First-principles data

[LDA] Ni2Cu3Al3 (P-62m, #189), Ga-for-Al substitution, 1 out of 9: density of states N(E) averaged over approximately E_F ± 0.4 eV = 0.295 states/eV per atom
[TASK] Cs2MnBr6 (Fm-3m, #225): computed bandgap energy = 0.60 eV
[r²SCAN] MgP2H10O10 (P-1, #2), Te-for-P substitution, 1 out of 4 (remark: doubtful: it includes the strain energy of another functional's geometry): substitutional energy = 5.57 eV
[r²SCAN+D3(BJ)] La3AgSnS7 (P63, #173), I-for-S substitution (site 3 of 3), 1 out of 28 (remark: doubtful: it includes the strain energy of another functional's geometry): substitutional energy = 1.94 eV
[r²SCAN] (110)-oriented CoPd3 surface (P4/mmm, #123), 3.8 Å thick film (remark: doubtful): spin polarization around the Fermi energy = -68.68 %
[HSE06] NiS2 (Pnnm), (100) surface, 18.1 Å film: workfunction = 5.22 eV
[PBEsol] Ti6Ir5 (Cmmm, #65): bulk modulus K = 215 GPa
[BEEF-vdW] RhSn2 (I4/mcm), (101) surface, 10.6 Å film (remark: doubtful: it includes the strain energy of another functional's geometry): surface formation energy = 0.80 J m⁻²
[TASK] SrIr2Si2 (I4/mmm), (100) surface, 16.4 Å film: density of states N(E) averaged over approximately E_F ± 0.2 eV = 0.398 states/eV per atom
[PBEsol] MgTbNi (Cmcm): net magnetization = 2.04 Bohr magnetons per atom
[r²SCAN+rVV10] YTe2 (P4/nmm), neutral Te-on-Y antisite, 24-atom cell (remark: doubtful: the cell's symmetry or starting geometry may have kept it from a lower structure): density of states N(E) averaged over approximately E_F ± 0.4 eV = 0.307 states/eV per atom
[r²SCAN+SOC] Sr2InSn (Fm-3m, #225), neutral Sr vacancy, 32 atoms per supercell: density of states N(E) averaged over approximately E_F ± 0.4 eV = 0.560 states/eV per atom
[HSE06] Mg2Y3Ag (P4/mmm, #123): density of states N(E) averaged over approximately E_F ± 0.2 eV = 0.739 states/eV per atom
[HSE06+D3(BJ)] TaMoSe4 (Pmma, #51), atomically thin sheet, 3-layer: workfunction = 5.70 eV
[r²SCAN] Ti4CoSn (P4/mcc, #124), Al-for-Sn substitution, 1 out of 4: substitutional energy = -0.52 eV
[PBEsol] SrMnF6 (R-3m, #166): electron effective mass = 4.66 m0